Computed values

- LaCeH2Se2 (P-6m2): r2SCAN meta-GGA electrons per atom (filled shells, H 1s) 1.1, band centre from the valence band top (filled shells, H 1s) -3.38 eV, electrons per atom (filled shells, Se 4p) 4.5, band centre from the valence band top (filled shells, Se 4p) -3.04 eV
- ordered Rb0.5K1.5PtAs (Pm): r2SCAN+rVV10 electrons per atom (filled shells, Rb 4p) 6.0, band centre from the Fermi level (filled shells, Rb 4p) -12.16 eV, electrons per atom (filled shells, K 3p) 6.0, band centre from the Fermi level (filled shells, K 3p) -14.95 eV, electrons per atom (filled shells, Pt 5d) 9.1, band centre from the Fermi level (filled shells, Pt 5d) -2.52 eV
- La2MgNi2 (Immm): r2SCAN meta-GGA electrons per atom (filled shells, La 5d) 2.6, band centre from the Fermi level (filled shells, La 5d) -1.90 eV, electrons per atom (filled shells, La 4f) 0.2, band centre from the Fermi level (filled shells, La 4f) -1.45 eV, electrons per atom (filled shells, Ni 3d) 8.9, band centre from the Fermi level (filled shells, Ni 3d) -1.76 eV
- Rb4BeH6 (Cm): r2SCAN meta-GGA electrons per atom (filled shells, Rb 4p) 6.0, band centre from the valence band top (filled shells, Rb 4p) -10.71 eV, electrons per atom (filled shells, H 1s) 1.4, band centre from the valence band top (filled shells, H 1s) -1.28 eV
- Y2Zr2N3 (C2/m): r2SCAN meta-GGA electrons per atom (filled shells, Y 4d) 1.8, band centre from the Fermi level (filled shells, Y 4d) -2.71 eV, electrons per atom (filled shells, Zr 4d) 2.5, band centre from the Fermi level (filled shells, Zr 4d) -2.81 eV, electrons per atom (filled shells, N 2p) 4.1, band centre from the Fermi level (filled shells, N 2p) -4.24 eV
- Ag3AmF7 (Cm): r2SCAN meta-GGA electrons per atom (filled shells, Ag 4d) 9.9, band centre from the valence band top (filled shells, Ag 4d) -0.94 eV, electrons per atom (filled shells, Am 6d) 1.1, band centre from the valence band top (filled shells, Am 6d) -4.93 eV, electrons per atom (filled shells, Am 5f) 5.7, band centre from the valence band top (filled shells, Am 5f) -1.68 eV
- Li2Mg2US6 (C2/m): r2SCAN meta-GGA electrons per atom (filled shells, U 6d) 3.0, electrons per atom (filled shells, U 5f) 2.8, band centre from the valence band top (filled shells, U 5f) -1.23 eV, electrons per atom (filled shells, S 3p) 4.8, band centre from the valence band top (filled shells, S 3p) -1.85 eV
- BaAu2GaGe (P4/nmm): r2SCAN meta-GGA electrons per atom (filled shells, Ga 4p) 2.4, band centre from the Fermi level (filled shells, Ga 4p) -2.95 eV, electrons per atom (filled shells, Ge 4s) 1.7, band centre from the Fermi level (filled shells, Ge 4s) -8.36 eV, electrons per atom (filled shells, Ge 4p) 3.3, band centre from the Fermi level (filled shells, Ge 4p) -2.88 eV
- LaZrGe (I4/mmm): r2SCAN meta-GGA electrons per atom (filled shells, La 5d) 2.1, band centre from the Fermi level (filled shells, La 5d) -1.54 eV, electrons per atom (filled shells, La 4f) 0.1, band centre from the Fermi level (filled shells, La 4f) -1.19 eV, electrons per atom (filled shells, Zr 4d) 3.0, band centre from the Fermi level (filled shells, Zr 4d) -1.56 eV
- CrZrF6 (I4/mmm): r2SCAN+U electrons per atom (filled shells, Cr 3d) 4.2, band centre from the valence band top (filled shells, Cr 3d) -1.82 eV, electrons per atom (filled shells, Zr 4d) 1.5, band centre from the valence band top (filled shells, Zr 4d) -7.43 eV, electrons per atom (filled shells, F 2p) 5.6, band centre from the valence band top (filled shells, F 2p) -6.47 eV
- La2Ni2O5 (C2/c): r2SCAN+U electrons per atom (filled shells, O 2p) 4.9, band centre from the valence band top (filled shells, O 2p) -2.80 eV
- Ba3Zn4Sn2 (C2/m): r2SCAN meta-GGA electrons per atom (filled shells, Sn 5p) 4.2, band centre from the Fermi level (filled shells, Sn 5p) -1.59 eV
- Ni3AsSe (Pmc21): r2SCAN meta-GGA electrons per atom (filled shells, Se 4p) 4.5, band centre from the Fermi level (filled shells, Se 4p) -4.86 eV
- HfTa2 (P63/mmc): r2SCAN meta-GGA electrons per atom (filled shells, Hf 5d) 2.9, band centre from the Fermi level (filled shells, Hf 5d) -1.19 eV, electrons per atom (filled shells, Ta 5d) 4.1, band centre from the Fermi level (filled shells, Ta 5d) -1.54 eV
- FeUCl6 (C2/m): r2SCAN+U+rVV10 electrons per atom (filled shells, Fe 3d) 6.2, band centre from the valence band top (filled shells, Fe 3d) -4.41 eV, electrons per atom (filled shells, U 6d) 2.1, electrons per atom (filled shells, U 5f) 2.8, band centre from the valence band top (filled shells, U 5f) -0.84 eV, electrons per atom (filled shells, Cl 3p) 5.4
- Sm2HfS5 (Pnma): r2SCAN meta-GGA electrons per atom (filled shells, Sm 5d) 1.8, electrons per atom (filled shells, Hf 5d) 2.6, electrons per atom (filled shells, S 3p) 4.7, band centre from the valence band top (filled shells, S 3p) -2.55 eV
- BaNi2In2 (C2/m): r2SCAN meta-GGA electrons per atom (filled shells, In 5p) 2.4, band centre from the Fermi level (filled shells, In 5p) -2.54 eV
- Y2TiAu3Al4 (P-4m2): r2SCAN meta-GGA electrons per atom (filled shells, Al 3p) 2.5, band centre from the Fermi level (filled shells, Al 3p) -2.95 eV
- Ba8Ru3N8 (C2/m): r2SCAN meta-GGA electrons per atom (filled shells, Ba 5p) 6.0, band centre from the Fermi level (filled shells, Ba 5p) -13.90 eV, electrons per atom (filled shells, Ru 4d) 6.5, band centre from the Fermi level (filled shells, Ru 4d) -3.81 eV, electrons per atom (filled shells, N 2p) 4.3, band centre from the Fermi level (filled shells, N 2p) -3.71 eV
- Sr2YSbO6 (R-3): r2SCAN meta-GGA electrons per atom (filled shells, O 2p) 5.1, band centre from the valence band top (filled shells, O 2p) -1.57 eV
- NdPtSb (P63mc): r2SCAN meta-GGA electrons per atom (filled shells, Sb 5p) 3.6, band centre from the Fermi level (filled shells, Sb 5p) -3.59 eV
- Fe2Sb3Se (Pm): r2SCAN meta-GGA electrons per atom (filled shells, Se 4p) 4.5, band centre from the Fermi level (filled shells, Se 4p) -3.92 eV
- LiPTeO5 (P-1): r2SCAN meta-GGA electrons per atom (filled shells, P 3p) 1.1, band centre from the valence band top (filled shells, P 3p) -5.38 eV, electrons per atom (filled shells, Te 5s) 1.5, band centre from the valence band top (filled shells, Te 5s) -8.52 eV, electrons per atom (filled shells, Te 5p) 1.8, band centre from the valence band top (filled shells, Te 5p) -4.97 eV
- K4HfTe4 (P42/nmc): r2SCAN+rVV10 electrons per atom (filled shells, K 3p) 6.0, band centre from the valence band top (filled shells, K 3p) -13.57 eV, electrons per atom (filled shells, Hf 5d) 2.9, electrons per atom (filled shells, Te 5s) 1.8, band centre from the valence band top (filled shells, Te 5s) -9.60 eV, electrons per atom (filled shells, Te 5p) 4.9